First-principles data

Q: What does DFT (r2SCAN) give for MnLi2Br2Cl2 (Pmm2, #25)?
A: The bulk modulus K is 24 GPa.

Task: estimate the SevenNet-l3i5 (machine-learned potential) result for ZnAgPSO3 (P1, #1).
Answer: formation enthalpy -1.33 eV/atom